Calculated properties

rVV10 run on S9SeTa2W3 (space group R3m), neutral point defect Va(S) (site 5 of 9), 45 atoms per supercell, pure elements as reference finished: formation enthalpy = 2.97 eV
DFT (PBEsol) run on intermetallic IrAgCu2Al4 (space group P3m1), neutral point defect Va(Ag), 32 atoms per supercell, pure elements as reference finished: formation enthalpy = 0.49 eV
r2SCAN meta-GGA run on Rh3NiAl6 (space group P3m1), neutral Ni-on-Rh antisite (site 2 of 3), 30-atom cell, from the pure elements finished: formation enthalpy = 0.65 eV
MACE-MPA-0 (machine-learned potential) run on C2GaNb4P (space group P-6m2), neutral point defect Nb(i), 32 atoms per supercell, pure elements as reference finished: formation enthalpy = 1.38 eV
PET-OMat-S (machine-learned potential) run on intermetallic Ta3W2 (space group I4/mmm), neutral point defect Va(Ta) (8-fold site), W-rich limit, 25-atom supercell finished: formation enthalpy = 4.93 eV
HSE06 hybrid DFT run on GeRu2Si (space group Fm-3m), neutral point defect Ge(Ru), 32 atoms per supercell, pure elements as reference (remark: doubtful: it includes the strain energy of another functional's geometry) finished: formation enthalpy = 5.33 eV
SCAN+rVV10 run on yttrium selenide Y2Se3 (space group C2/m), neutral point defect Va(Y) (site 3 of 3), Y-rich limit, 30-atom supercell (remark: doubtful: it includes the strain energy of another functional's geometry) finished: formation enthalpy = 8.07 eV
SevenNet-0 (machine-learned potential) run on intermetallic TiNi4Cu (space group F-43m), neutral point defect Cu(Ni), 24 atoms per supercell, pure elements as reference finished: formation enthalpy = 0.12 eV
HSE06 hybrid DFT run on MgHg4Te5 (space group Cm), neutral Te vacancy (site 2 of 5), 30-atom cell, from the pure elements (remark: doubtful: it includes the strain energy of another functional's geometry) finished: formation enthalpy = 1.54 eV
LAK run on calcium titanium iridium oxide CaTi2IrO8 (space group Cmmm), neutral point defect O(i), 24 atoms per supercell, pure elements as reference (remark: doubtful: it includes the strain energy of another functional's geometry) finished: formation enthalpy = 1.17 eV
r²SCAN+SOC run on In6N5As (space group P31m), neutral As-on-In antisite (site 2 of 3), 36-atom cell, from the pure elements finished: formation enthalpy = 2.34 eV
DFT (PBEsol) run on copper aluminum germanide CuAlGe (space group F-43m), neutral point defect Al(i), 24 atoms per supercell, pure elements as reference finished: formation enthalpy = 1.88 eV
optB88-vdW run on intermetallic Mg4PdAg2 (space group R-3m), neutral point defect Mg(Pd), 28 atoms per supercell, pure elements as reference (remark: doubtful: it includes the strain energy of another functional's geometry) finished: formation enthalpy = 1.56 eV
r2SCAN meta-GGA run on intermetallic Ta2WRu9 (space group P4/mmm), neutral point defect Va(Ru) (site 3 of 4), 48 atoms per supercell, pure elements as reference finished: formation enthalpy = 2.57 eV
HSE06 hybrid DFT run on intermetallic Ag5Al3 (space group C2/m), neutral point defect Va(Ag) (site 2 of 3), Ag-rich limit, 24-atom supercell (remark: doubtful: it includes the strain energy of another functional's geometry) finished: formation enthalpy = 0.62 eV
r²SCAN+rVV10 run on Mo4S2Se3Te3 (space group P1), neutral point defect Te(S) (site 2 of 2), 24 atoms per supercell, pure elements as reference finished: formation enthalpy = 1.31 eV
r²SCAN+SOC run on intermetallic Sc4AuAg2In (space group R-3m), neutral point defect Va(Ag), 32 atoms per supercell, pure elements as reference (remark: doubtful: it includes the strain energy of another functional's geometry) finished: formation enthalpy = 1.14 eV
DFT (PBEsol) run on intermetallic Mg2Ir2Ga (space group P4/mbm), neutral point defect Ga(Mg), 40 atoms per supercell, pure elements as reference finished: formation enthalpy = 0.40 eV
MACE-MPA-0 (machine-learned potential) run on Ca2Pt4CuGe3 (space group P-4m2), neutral Ge vacancy (5-fold site), 30-atom cell, from the pure elements finished: formation enthalpy = 1.58 eV
PET-OMat-S (machine-learned potential) run on cadmium zinc sulfide Cd7ZnS8 (space group Imm2), neutral point defect Li(i), 32 atoms per supercell, pure elements as reference finished: formation enthalpy = -0.92 eV
LDA+SOC run on intermetallic MgZnGa6 (space group P4/mmm), neutral point defect H(i), 32 atoms per supercell, pure elements as reference (remark: doubtful: it includes the strain energy of another functional's geometry) finished: formation enthalpy = 0.35 eV
MACE-MPA-0 (machine-learned potential) run on strontium cobalt silicide SrCoSi (space group P4/nmm), neutral point defect Va(Co), 24 atoms per supercell, pure elements as reference finished: formation enthalpy = 1.17 eV
DFT-LDA run on CaF12Sb2, neutral point defect Va(F) (site 1 of 6) in a sheet, 30 atoms per supercell, pure elements as reference (remark: doubtful: it includes the strain energy of another functional's geometry) finished: formation enthalpy = 3.40 eV
r²SCAN+SOC run on Nb8CN3 (space group P-3m1), neutral C-on-N antisite (site 2 of 2), 48-atom cell, from the pure elements finished: formation enthalpy = 0.73 eV